Computed values

At the PET-OMat-S (machine-learned potential) level, the (11-20) surface plane of Al5PAs4 (R3m, no. 160) (8.0 Å thick) shows a surface energy of 0.72 J/m2.
According to r²SCAN+SOC, a neutral aluminum vacancy in Zr2Al (I4/mcm, no. 140) (supercell size: 24 atoms, chemical potential limit: Al-rich) (remark: doubtful: it includes the strain energy of another functional's geometry) has a formation energy of 2.41 eV.